Simulation summary

Mo₂IrCo [P4/mmm]; hybrid DFT (HSE06); density of states within about 0.4 eV of the Fermi energy 0.469 states/eV per atom
tistarite (titanium sesquioxide); vdW-DF3-opt2 (remark: doubtful: the average over energy may be far from the value at the Fermi level itself, and can even change the other way); density of states within about 0.4 eV of the Fermi energy 0.585 states/eV per atom
Mg7In [Fm-3m], Ga substituting for In, 1 in 8; HSEsol (remark: doubtful); density of states within about 0.4 eV of the Fermi energy 0.352 states/eV per atom
KRb2SnPbCl8 [P-1]; DFT-PBEsol (remark: doubtful: the average over energy may be far from the value at the Fermi level itself, and can even change the other way); density of states within about 0.4 eV of the Fermi energy 0.214 states/eV per atom
HfNi₄Al₃ [P4/mmm], v_Hf⁰, 32-atom host supercell; r2SCAN+SOC; density of states within about 0.4 eV of the Fermi energy 0.558 states/eV per atom
MgRh₂PdB [P2/m], Li_Pd, substituted fraction x = 1/6; r2SCAN+SOC; density of states within about 0.4 eV of the Fermi energy 0.672 states/eV per atom
ruthenium(IV) oxide (RuO₂) [P4₂/mnm], Cd_Ru, 25% Cd doping; hybrid DFT (HSE06) (remark: doubtful: the average over energy may be far from the value at the Fermi level itself, and can even change the other way); density of states within about 0.4 eV of the Fermi energy 0.221 states/eV per atom
Au3In4Sb2 [P3m1]; DFT (r2SCAN) (remark: doubtful); density of states within about 0.4 eV of the Fermi energy 0.324 states/eV per atom
manganese aluminum (MnAl) [P4/mmm], Ga_Al, 25% Ga doping; DFT (LDA); density of states within about 0.4 eV of the Fermi energy 0.646 states/eV per atom; spin polarisation of the electronic states near the Fermi level -32.78 %; total magnetic moment per cell 8.507 μ_B; highest spin magnetic moment among all atomic sites 2.059 μ_B
USiSe [I4/mmm]; AM05+SOC; density of states within about 0.4 eV of the Fermi energy 1.479 states/eV per atom; highest spin magnetic moment among all atomic sites 1.042 μ_B; largest single-atom μ_orb (magnitude) 1.508 μ_B
TaMo₈ [I4/mmm]; HISS; density of states within about 0.4 eV of the Fermi energy 0.399 states/eV per atom
Ba₃TaSn₂O₉ [P4/mmm], v_Ba⁰ (site 1 of 2), 30-atom host supercell; r2SCAN+D3(BJ); density of states within about 0.4 eV of the Fermi energy 0.000 states/eV per atom
Mo₂NiAl₅ [P4/mmm]; DFT (r2SCAN); density of states within about 0.4 eV of the Fermi energy 0.635 states/eV per atom
Ni2H [P-3m1], neutral C interstitial, 27-atom cell; r2SCAN+rVV10; density of states within about 0.4 eV of the Fermi energy 0.979 states/eV per atom; total magnetic moment per cell 0.000 μ_B; highest spin magnetic moment among all atomic sites 0.000 μ_B
La₂PdAgGe₂ [P-6m2]; hybrid DFT (HSE06); density of states within about 0.4 eV of the Fermi energy 0.406 states/eV per atom
Ti₆Ge₂Pt [P-62m]; LAK; density of states within about 0.4 eV of the Fermi energy 0.876 states/eV per atom
CaRhGe2 [C2/m], Cu substituting for Rh, 1 in 8; DFT-PBEsol; density of states within about 0.4 eV of the Fermi energy 0.461 states/eV per atom
FeAuZn [P4/nmm], Ni_Fe, substituted fraction x = 1/8; DFT (r2SCAN); density of states within about 0.4 eV of the Fermi energy 0.472 states/eV per atom; spin polarisation of the electronic states near the Fermi level -41.63 %; total magnetic moment per cell 18.72 μ_B; highest spin magnetic moment among all atomic sites 2.843 μ_B
YMnC2 [P63/mmc]; hybrid DFT (HSE06); density of states within about 0.4 eV of the Fermi energy 0.204 states/eV per atom; spin polarisation of the electronic states near the Fermi level -23.15 %; highest spin magnetic moment among all atomic sites 3.568 μ_B
MoPt2Cu [P4/mmm], Re substituting for Mo, 1 in 8; DFT (r2SCAN); density of states within about 0.4 eV of the Fermi energy 0.554 states/eV per atom
Ba3Pt7B2 [C2/m]; DFT-PBEsol; density of states within about 0.4 eV of the Fermi energy 0.281 states/eV per atom
Ta₅Nb₂C₇ [R-3m], vanadium at the Ta position (site 2 of 3), 6.67% V doping; hybrid DFT (HSE06); density of states within about 0.4 eV of the Fermi energy 0.280 states/eV per atom
Zr₂TiPtSi₄ [Pm]; DFT-PBEsol; density of states within about 0.4 eV of the Fermi energy 0.512 states/eV per atom
FeGa [R-3m], Ru_Fe (site 1 of 3), substituted fraction x = 1/13; r2SCAN+rVV10; density of states within about 0.4 eV of the Fermi energy 0.471 states/eV per atom; spin polarisation of the electronic states near the Fermi level -50.51 %; highest spin magnetic moment among all atomic sites 2.837 μ_B